Computed values

Calculations on Ge1 Si5 V3 in C2, monoclinic with LDA (remark: doubtful: it includes the strain energy of another functional's geometry) yield a ΔH_mix relative to VGe₂ (P6222) and VSi₂ (P6222) of 14.55 meV per atom.